{"compound": "SrAuInGa2", "space_group": "Imm2", "method": "r2SCAN", "avg. Bader charge (Sr) [e]": 1.42, "avg. Bader charge (Au) [e]": -1.22, "avg. Bader charge (In) [e]": 0.16, "avg. Bader charge (Ga) [e]": -0.18}